Computed values

According to DFT (PBEsol), HfTiNi2Si2 (No. 38) has a DOS near EF (about ±0.2 eV) of 0.634 states/eV per atom. At the revTPSS level, Pd3Sb (No. 221) shows a DOS near EF (about ±0.2 eV) of 0.739 states/eV per atom and an average electron speed at the Fermi level of 3.859 10⁵ m/s. At the r2SCAN meta-GGA level, YNi2Ga (No. 194) (under biaxial strain of -3% in the (0001) plane) shows a DOS near EF (about ±0.2 eV) of 0.581 states/eV per atom, a ΔE vs. the undeformed cell of 26.00 meV per atom and a mean in-plane stress σ∥ (positive = tensile) of -8.316 GPa. According to HSE06 hybrid DFT, Ge3Si2C (No. 156) (sheared by +4.5% between the [11-20] and [0001] axes) has a DOS near EF (about ±0.2 eV) of 0.064 states/eV per atom. According to DFT-LDA, TiPtAg2 (No. 11) (constrained to the TiPtCo2 lattice) has a DOS near EF (about ±0.2 eV) of 0.547 states/eV per atom. According to AM05, VNi7Ge2 (I4/mmm) (at 4 GPa) has a DOS near EF (about ±0.2 eV) of 0.417 states/eV per atom. At the DFT (PBEsol) level, Ni7Sn (No. 187) shows a DOS near EF (about ±0.2 eV) of 1.578 states/eV per atom, a spin polarisation near the Fermi level of -60.25 %, a maximum local spin moment of 0.552 μ_B, a MAE (positive for easy axis) of 0.005 meV per atom, a uniaxial magnetocrystalline anisotropy constant Ku (positive for easy axis) of 0.064 MJ/m³ and an orbital magnetic moment μL of the most magnetic species of 0.030 μ_B. According to DFT (PBEsol), Au5Zn4Al (P4/mmm) (on the lattice of Pd5Zn4Al) has a DOS near EF (about ±0.2 eV) of 0.218 states/eV per atom. According to r2SCAN meta-GGA, Ti2Ta2Cr2C3 (No. 12) (constrained to the Ti2Ta2Nb2C3 lattice) has a DOS near EF (about ±0.2 eV) of 0.487 states/eV per atom. At the AM05 level, IrRhSi2 (P21/m) (-1% biaxial strain in the (010) plane) (remark: doubtful: the average over energy may be far from the value at the Fermi level itself, and can even change the other way) shows a DOS near EF (about ±0.2 eV) of 0.380 states/eV per atom. At the r2SCAN meta-GGA level, NbCo8 (I4/mmm) (on the lattice of NbRu8) shows a DOS near EF (about ±0.2 eV) of 0.980 states/eV per atom, a spin polarisation near the Fermi level of -28.80 % and a maximum local spin moment of 2.041 μ_B. According to DFT (PBEsol), InAl4N2P3 (No. 119) (constrained to the GaAl4N2P3 lattice) has a DOS near EF (about ±0.2 eV) of 0.104 states/eV per atom.